Computed values

Task: estimate the r2SCAN result for ZnBeS2 in R3m.
Answer: mass density 3.39 g cm⁻³, E_hull (compound itself excluded from the hull) 51 meV per atom and cohesive energy of the solid 3.85 eV atom⁻¹

Q: What does r2SCAN+rVV10 give for Ta18Pt2AlSb3 in P-3?
A: The modulus of elasticity in shear is 90 GPa and the E is 237 GPa.